Simulation summary

* Ba7Mn4O15 (P21/c), temperature: 300: Boltzmann equation in r²SCAN+U mean phonon Γ/ω (r2SCAN+U, 300 K) 1.9 %, coherence fraction κC/κL at 300 K (r2SCAN+U, BTE) 14.34 %
* orthorhombic VSm2O5 (No. 62), temperature: 300: Boltzmann equation in r²SCAN+U mean phonon Γ/ω (r2SCAN+U, 300 K) 1.8 %, coherence fraction κC/κL at 300 K (r2SCAN+U, BTE) 6.01 %
* Na2NiHfO4 (P2/c), temperature: 300: Boltzmann equation in r²SCAN+U mean phonon Γ/ω (r2SCAN+U, 300 K) 2.0 %
* rhombohedral Ta4Cu2O11 (No. 167): Boltzmann equation in r²SCAN+U mean phonon Γ/ω (r2SCAN+U, 300 K) 22.4 %
* tetragonal Mo2Lu2O7 (No. 88), temperature: 300: Boltzmann equation in r²SCAN+U mean phonon Γ/ω (r2SCAN+U, 300 K) 22.8 %
* Ni2O3 (C2/m), temperature: 300: Boltzmann equation in r²SCAN+U mean phonon Γ/ω (r2SCAN+U, 300 K) 0.8 %, coherence fraction κC/κL at 300 K (r2SCAN+U, BTE) 0.80 %
* monoclinic Ni3Mg2O6 (No. 5), temperature: 300: Boltzmann equation in r²SCAN+U mean phonon Γ/ω (r2SCAN+U, 300 K) 3.0 %, relative coherence contribution to the lattice thermal conductivity at 300 K (r2SCAN+U) 20 %
* rhombohedral Mo7Sm7O30 (No. 148), temperature: 300: Boltzmann equation in r²SCAN+U mean phonon Γ/ω (r2SCAN+U, 300 K) 3.2 %, coherence fraction κC/κL at 300 K (r2SCAN+U, BTE) 35.52 %
* orthorhombic Mo2CaO4 (No. 62), temperature: 300: Boltzmann equation in r²SCAN+U mean phonon Γ/ω (r2SCAN+U, 300 K) 1.1 %, coherence fraction κC/κL at 300 K (r2SCAN+U, BTE) 4.58 %
* Cd2NiMnO4 (P2/c), temperature: 300: Boltzmann equation in r²SCAN+U mean phonon Γ/ω (r2SCAN+U, 300 K) 4.2 %
* VO2(M1) (P21/c), temperature: 300: Boltzmann equation in r²SCAN+U mean phonon Γ/ω (r2SCAN+U, 300 K) 4.1 %, coherence fraction κC/κL at 300 K (r2SCAN+U, BTE) 17.82 %
* AgCuVO4 (Pnma), temperature: 300: Boltzmann equation in r²SCAN+U mean phonon Γ/ω (r2SCAN+U, 300 K) 4.9 %, relative coherence contribution to the lattice thermal conductivity at 300 K (r2SCAN+U) 30 %
* monoclinic NiPbNa2O4 (No. 15): Boltzmann equation in r²SCAN+U mean phonon Γ/ω (r2SCAN+U, 300 K) 2.4 %
* triclinic Ni9O14 (No. 2): Boltzmann equation in r²SCAN+U mean phonon Γ/ω (r2SCAN+U, 300 K) 0.8 %
* tetragonal V3Ni2Pb2AgO12 (No. 142), temperature: 300: Boltzmann equation in r²SCAN+U mean phonon Γ/ω (r2SCAN+U, 300 K) 4.6 %, relative coherence contribution to the lattice thermal conductivity at 300 K (r2SCAN+U) 52 %
* cubic WCu3O6 (No. 205), temperature: 300: Boltzmann equation in r²SCAN+U mean phonon Γ/ω (r2SCAN+U, 300 K) 5.9 %, relative coherence contribution to the lattice thermal conductivity at 300 K (r2SCAN+U) 33 %
* monoclinic TaNi2Nd3O9 (No. 14), temperature: 300: Boltzmann equation in r²SCAN+U mean phonon Γ/ω (r2SCAN+U, 300 K) 2.4 %, coherence fraction κC/κL at 300 K (r2SCAN+U, BTE) 20.93 %
* monoclinic Mn2Co2BaO8 (No. 12), temperature: 300: Boltzmann equation in r²SCAN+U mean phonon Γ/ω (r2SCAN+U, 300 K) 0.6 %, coherence fraction κC/κL at 300 K (r2SCAN+U, BTE) 1.00 %
* Y4Ni3ZrO14 (R-3m), temperature: 300: Boltzmann equation in r²SCAN+U mean phonon Γ/ω (r2SCAN+U, 300 K) 3.8 %, coherence fraction κC/κL at 300 K (r2SCAN+U, BTE) 16.08 %
* monoclinic VMnF4 (No. 10), temperature: 300: Boltzmann equation in r²SCAN+U mean phonon Γ/ω (r2SCAN+U, 300 K) 2.3 %, coherence fraction κC/κL at 300 K (r2SCAN+U, BTE) 10.76 %
* monoclinic VLiO2 (No. 12), temperature: 300: Boltzmann equation in r²SCAN+U mean phonon Γ/ω (r2SCAN+U, 300 K) 2.8 %, coherence fraction κC/κL at 300 K (r2SCAN+U, BTE) 3.49 %
* orthorhombic MoSmO3 (No. 62), temperature: 300: Boltzmann equation in r²SCAN+U mean phonon Γ/ω (r2SCAN+U, 300 K) 2.7 %, coherence fraction κC/κL at 300 K (r2SCAN+U, BTE) 10.00 %
* Sr3Ni2O6 (R-3c), temperature: 300: Boltzmann equation in r²SCAN+U mean phonon Γ/ω (r2SCAN+U, 300 K) 2.5 %, coherence fraction κC/κL at 300 K (r2SCAN+U, BTE) 8.16 %